Calculated properties

[r2SCAN on r2SCAN+rVV10 geometries] clean monoclinic HfO₂(001) surface, surface O atom (bonded to 2 Hf, and to Ta of the adsorbate; 0.1 Å above the adsorbate-free surface's top heavy atom) beside reacted Ta(NMe2)5 (split into C8H24N4Ta (on Hf and O) and C2H6N (on Hf)), coverage 0.95 per nm² (remark: the surface is metastable, as it has a lower form; includes a rearrangement of the slab; other products may be lower): ground-state QTAIM charge of O = -1.31 e, Bader charge on O in the core-hole state, including the charge of the hole = -0.80 e
[DFT (r2SCAN)] amorphous Al₂O₃ film with W(110) top and bottom electrodes and 6.2 × 10¹⁴ cm⁻² of extra oxygen, O atom (bonded to 3 Al at 1.75 to 1.80 Å; 2.4 Å from the defect's centre; 3.4 Å into the amorphous Al2O3 from the electrode's outer plane) at F on O's site (1.8 Å into the amorphous Al2O3 from the electrode's outer plane) in a stack (remark: one small model of the interface; the stack has a lower, rebuilt form; includes a wider rearrangement of the stack; atoms move off their sites): ground-state QTAIM charge of O = -1.72 e, increase in electron population on the core-hole atom from states within about 1 eV of the Fermi energy = 0.00
[r2SCAN on r2SCAN+rVV10 geometries] α-cristobalite SiO2(101) with 4.9 single silanols per nm², O atom (in CHO2Ru; bonded to C and Ru; accepting an H bond from O; one of 2 alike) of the adsorbed product of the step O-Ru(C5H5)* + HCOOH → O-Ru(O2CH)* + CpH (earlier: RuCp2 binds at O-H and loses Cp as CpH), coverage 0.61 per nm² (remark: the product may have lower forms): ground-state QTAIM charge of O = -1.18 e, Bader charge on O in the core-hole state, including the charge of the hole = -0.70 e, increase in the adsorbate's Bader electron population with the core hole (an overestimate of the charge transfer) = 0.27, range of initial-state O 1s core-level shifts among like atoms (max − min) = 0.10 eV
[DFT (r2SCAN)] baddeleyite (ZrO₂), Mg dopant on a Zr site adjacent to a Hf dopant on a Zr site, charge 0: net atomic charge from Bader analysis for one O atom 3.1 Å from the center of the defect = -1.36 e, Bader charge of one O atom 3.7 Å from the defect center (lower value of the 2 types at that distance) = -1.30 e, 2-atom average QTAIM charge for the higher-valued of 2 kinds of O site 3.7 Å from the defect centre = -0.76 e, net atomic charge from Bader analysis for one Zr atom 4.2 Å from the center of the defect = 2.64 e, net atomic charge from Bader analysis for one Zr atom 4.5 Å from the center of the defect = 2.64 e, net atomic charge from Bader analysis for one Zr atom 4.6 Å from the center of the defect = 2.66 e
[r2SCAN on r2SCAN+rVV10 geometries] hydroxylated α-Al₂O₃ (0001) facet with bridge-bonded OH at a surface concentration of 15.3/nm², surface O atom (bonded to H and 2 Al, and to Ta of the adsorbate; donating 2 H bonds to O; 0.1 Å above the adsorbate-free surface's top heavy atom; one of 2 alike) beside the adsorbed product of the step O-H* + Ta(NtBu)(NEt2)3 → O-Ta(NtBu)(NEt2)2* + HNEt2, coverage 0.73 per nm² (remark: the product may have lower forms): ground-state QTAIM charge of O = -1.51 e, Bader charge on O in the core-hole state, including the charge of the hole = -0.94 e, range of initial-state O 1s core-level shifts among like atoms (max − min) = 0.23 eV
[r2SCAN on r2SCAN+rVV10 geometries] (001)-oriented anatase TiO₂ after surface hydroxylation (4.7 × 10¹⁴ terminal OH groups/cm²), O atom (in HO2; bonded to O, and to Ti of the surface; accepting an H bond from O) of the adsorbed product of the step OH* + H2O2 → OOH* + H2O, coverage 0.78 per nm² (remark: the real surface's full reconstruction is left out; the product may have lower forms): ground-state QTAIM charge of O = -0.52 e
[DFT (r2SCAN)] ordered Hf₀.₅Zr₀.₅O₂ in Pc, Ta dopant on a Hf site adjacent to a La dopant on a Zr site, polar orthorhombic phase, Hf and Zr in alternate (001) planes, charge 0: net atomic charge from Bader analysis for one O atom 3.9 Å from the center of the defect = -1.33 e, net atomic charge from Bader analysis for one O atom 4.2 Å from the center of the defect = -1.33 e
[r2SCAN on r2SCAN+rVV10 geometries] hydroxylated (0001) surface of hexagonal La₂O₃ with 10.0 OH groups per nm², surface O atom (bonded to 2 La, and to Zr of the adsorbate; 0.1 Å below the adsorbate-free surface's top heavy atom) beside the adsorbed product of the step O-H* + O-Zr(C5H5)(NMe2)2* → (O)2Zr(C5H5)(NMe2)* + HNMe2 (earlier: ZrCp(NMe2)3 binds at O-H and loses NMe2 as HNMe2), coverage 0.83 per nm² (remark: one of several forms of this termination; the surface is metastable, as it has a lower form; the product may have lower forms; a little less sure, as it converged slowly): Bader charge on O in the core-hole state, including the charge of the hole = -0.80 e
[r2SCAN on r2SCAN+rVV10 geometries] bare Rh(111), O atom (bonded to N) of intact adsorbed Co(CO)3(NO), coverage 1.01 per nm² (remark: at best metastable, as a reacted form is lower; a charge-transfer final state, so the main line may lie higher): Bader charge on O in the core-hole state, including the charge of the hole = -0.44 e, increase in the adsorbate's Bader electron population with the core hole (an overestimate of the charge transfer) = 0.96
[r2SCAN on r2SCAN+rVV10 geometries] hydroxylated β-Ga2O3(010), with 5.8 terminal OH and 5.8 bridging OH per nm², surface O atom (bonded to H, and to Sn of the adsorbate; accepting an H bond from O; 0.5 Å above the adsorbate-free surface's top heavy atom) beside the adsorbed product of the step O-Sn(NMe2)3* + H2O → O-Sn(NMe2)2(OH)* + HNMe2 (earlier: Sn(NMe2)4 binds at O-H and loses NMe2 as HNMe2), coverage 0.73 per nm² (remark: the product may have lower forms): ground-state QTAIM charge of O = -1.29 e, Bader charge on O in the core-hole state, including the charge of the hole = -0.80 e
[DFT (r2SCAN)] cubic Y2O3 in Ia-3, Ge on Y's site next to Hf on Y's site, charge 0, on the Y site with 6 O at 2.28 Å and the Y site with 6 O at 2.25 to 2.33 Å: mean Bader charge per atom for 2 O atoms lying 1.6 Å from the defect center = -1.38 e, net atomic charge from Bader analysis for one O atom 2.6 Å from the center of the defect = -1.43 e, net atomic charge from Bader analysis for one Y atom 2.9 Å from the center of the defect = 2.21 e, net atomic charge from Bader analysis for one O atom 3.0 Å from the center of the defect = -1.45 e, net atomic charge from Bader analysis for one O atom 3.1 Å from the center of the defect = -1.44 e, net atomic charge from Bader analysis for one O atom 3.3 Å from the center of the defect = -1.42 e